HSE06 hybrid DFT run on monoclinic HfO2 [P21/c], vacancy of Hf next to interstitial Li (remark: the host may rearrange around v_Hf–Li_i(+1); the host may rearrange around v_Hf–Li_i(0)) finished: metastable ε(0/+) − E_v = 1.52 eV, metastable E_c − ε(0/+) = 4.17 eV